r2SCAN gives CuPr₂Si₂ (space group C2/m, no. 12) (remark: 4f moments left out) a largest atomic moment of 0.06 μB, a magnetisation of 0.00 T and a size of the spin polarisation at Fermi level of 0.00 %.
r2SCAN predicts that perovskite RuCaO₃ has a largest atomic moment of 1.13 μB, a magnetisation of 0.41 T, a size of the spin polarisation at Fermi level of 100 % and a lead of parallel spins over the best other order of 35 meV per magnetic atom.
r2SCAN gives Co3Ga7 (space group Im-3m) a largest atomic moment of 1.12 μB, a magnetisation of 0.00 T, a size of the spin polarisation at Fermi level of 0.00 % and a lead of parallel spins over the best other order of -17 meV per magnetic atom.
PBEsol predicts that Ba₄KO₅ (space group Immm, no. 71) (remark: the magnetic order is undecided) has a largest atomic moment of 0.21 μB, a magnetisation of 0.05 T, a size of the spin polarisation at Fermi level of 77 % and a lead of parallel spins over the best other order of 1 meV per magnetic atom.
r2SCAN+rVV10 gives OsGd₂ (space group I4/mmm, no. 139) a largest atomic moment of 7.11 μB, a magnetisation of 0.00 T, a size of the spin polarisation at Fermi level of 0.00 % and a lead of parallel spins over the best other order of -17 meV per magnetic atom.
r2SCAN predicts that Pd₂Ac₅O₁₂ (space group C2/m, no. 12) has a largest atomic moment of 0.13 μB.
r2SCAN+D4 gives Hg₂La (space group P6/mmm, no. 191) a largest atomic moment of 0.13 μB, a magnetisation of 0.04 T, a size of the spin polarisation at Fermi level of 25 % and a lead of parallel spins over the best other order of 8 meV per magnetic atom.
r2SCAN gives FeCo2 (space group P4/mmm) a largest atomic moment of 3.01 μB, a magnetisation of 2.30 T, a size of the spin polarisation at Fermi level of 62 % and a lead of parallel spins over the best other order of 219 meV per magnetic atom.
r2SCAN predicts that Ni₄Cu₃NdO₁₂ (space group Im-3, no. 204) (remark: 4f moments left out) has a largest atomic moment of 0.92 μB, a magnetisation of 0.25 T, a size of the spin polarisation at Fermi level of 100 % and a lead of parallel spins over the best other order of 19 meV per magnetic atom.
HSE06 predicts that calcite-type FeBO₃ has a largest atomic moment of 4.10 μB, a magnetisation of 0.00 T and a lead of parallel spins over the best other order of -101 meV per magnetic atom. Measurements on FeBO3 (R-3c) find an ordered moment of 4.7 μB (for Fe, 77 K) and a saturation magnetisation of 0.0115 T (300 K, weak ferromagnetic moment).
r2SCAN+U gives Cu₂Y₂SrO₆ (space group I4/mmm, no. 139) a largest atomic moment of 0.59 μB, a magnetisation of 0.00 T and a lead of parallel spins over the best other order of -184 meV per magnetic atom.
r2SCAN gives Fe3Co4Ge (space group R-3m) a largest atomic moment of 3.16 μB, a magnetisation of 2.00 T, a size of the spin polarisation at Fermi level of 41 % and a lead of parallel spins over the best other order of 76 meV per magnetic atom.
r2SCAN+U predicts that CoZnF₆ (space group R-3, no. 148) has a largest atomic moment of 0.93 μB, a magnetisation of 0.00 T and a lead of parallel spins over the best other order of -1 meV per magnetic atom.
r2SCAN+rVV10 predicts that 1T-NbTe₂ (remark: the magnetic order is undecided) has a largest atomic moment of 0.21 μB, a magnetisation of 0.00 T, a size of the spin polarisation at Fermi level of 0.00 % and a lead of parallel spins over the best other order of -2 meV per magnetic atom.
r2SCAN+U gives CoLi₈O₆ (space group P6₃cm, no. 185) a largest atomic moment of 2.99 μB, a magnetisation of 0.42 T and a lead of parallel spins over the best other order of 1 meV per magnetic atom.
r2SCAN gives AlPtMn (space group P-62m, no. 189) a largest atomic moment of 3.93 μB, a magnetisation of 1.01 T, a size of the spin polarisation at Fermi level of 38 % and a lead of parallel spins over the best other order of 8 meV per magnetic atom.
r2SCAN predicts that AgCa₂O₃ (space group C2/m, no. 12) has a largest atomic moment of 0.18 μB, a magnetisation of 0.00 T and a lead of parallel spins over the best other order of -10 meV per magnetic atom.
r2SCAN gives NiCs₂Cl₅ (space group P4/mmm, no. 123) a largest atomic moment of 0.80 μB, a magnetisation of 0.00 T and a lead of parallel spins over the best other order of -144 meV per magnetic atom.
r2SCAN predicts that BiGdO₃ (space group R-3, no. 148) has a largest atomic moment of 6.85 μB, a magnetisation of 0.00 T and a lead of parallel spins over the best other order of -3 meV per magnetic atom.
PBEsol predicts that In₄Co₂Sc₃ (space group P-6, no. 174) (remark: the magnetic order is undecided) has a largest atomic moment of 0.58 μB, a magnetisation of 0.00 T, a size of the spin polarisation at Fermi level of 0.00 % and a lead of parallel spins over the best other order of -1 meV per magnetic atom.
r2SCAN+rVV10 predicts that CrSe2 (space group P-3m1) has a largest atomic moment of 2.65 μB, a magnetisation of 0.44 T, a size of the spin polarisation at Fermi level of 53 % and a lead of parallel spins over the best other order of 10 meV per magnetic atom.
r2SCAN predicts that CoSr₃N₃ (space group P6₃/m, no. 176) (remark: the magnetic order is undecided) has a largest atomic moment of 2.19 μB and a magnetisation of 0.00 T.
r2SCAN predicts that GdTaSi (space group I4/mmm) has a largest atomic moment of 7.26 μB, a magnetisation of 0.00 T, a size of the spin polarisation at Fermi level of 0.00 % and a lead of parallel spins over the best other order of -16 meV per magnetic atom.
r2SCAN gives Al₂CrTi₃ (space group P-3m1, no. 164) a largest atomic moment of 2.63 μB, a magnetisation of 0.00 T and a lead of parallel spins over the best other order of -138 meV per magnetic atom.
r2SCAN predicts that ZrV2O6 (space group Cm) (remark: the magnetic order is undecided) has a largest atomic moment of 0.84 μB, a magnetisation of 0.23 T and a lead of parallel spins over the best other order of 1 meV per magnetic atom.
r2SCAN+U predicts that Cr₂PbSeO₈ (space group Cmmm, no. 65) has a largest atomic moment of 2.41 μB, a magnetisation of 0.00 T and a lead of parallel spins over the best other order of -46 meV per magnetic atom.
r2SCAN gives Cr₂S₃ (space group P-31c, no. 163) (remark: the magnetic order is undecided) a largest atomic moment of 2.70 μB, a magnetisation of 0.20 T and a lead of parallel spins over the best other order of -20 meV per magnetic atom. In experiments on Cr2S3 (β, R-3), the ordered moment is 1.72 μB (for Cr, 4.2 K, Cr I site).
r2SCAN+rVV10 gives 4H(a)-TaSe₂ (remark: the magnetic order is undecided) a largest atomic moment of 0.40 μB and a size of the spin polarisation at Fermi level of 38 %.
r2SCAN predicts that In₈Co (space group P-62m, no. 189) (remark: the magnetic order is undecided) has a largest atomic moment of 0.63 μB, a magnetisation of 0.00 T, a size of the spin polarisation at Fermi level of 0.00 % and a lead of parallel spins over the best other order of -4 meV per magnetic atom.
r2SCAN predicts that La2Hg3 (space group I4/mmm) (remark: the magnetic order is undecided) has a largest atomic moment of 0.07 μB, a magnetisation of 0.02 T and a size of the spin polarisation at Fermi level of 2 %.
r2SCAN+U gives warwickite-type MgFeO₄B a largest atomic moment of 3.97 μB, a magnetisation of 0.00 T and a lead of parallel spins over the best other order of -19 meV per magnetic atom.
r2SCAN+U predicts that rhombohedral GdCr₃B₄O₁₂ has a largest atomic moment of 6.90 μB, a magnetisation of 0.95 T and a lead of parallel spins over the best other order of 2 meV per magnetic atom.